First-principles data

Formula & System & Functional & Remark & Bader charge of the attacked Al [e] & Bader charge of the leaving O [e] \\
\hline
Al3O3N (amorphous) & reaction Al-O + HCl → Al-Cl + H-O of one molecule with one Al-O bond, at one 1.81 Å bond picked for a low transition state, with the attacked Al bonded to 4 O and 1 N, and the leaving O to 3 Al at angles of 102° and 130° to the bond, before the molecule comes & r2SCAN+rVV10 & a learned potential made the glass & 2.49 & -1.67 \\